DFT results

## CaAg2La (space group Fm-3m)
vdW-DF-cx results
remark: doubtful: it includes the strain energy of another functional's geometry
ΔE_f: -0.26 eV/atom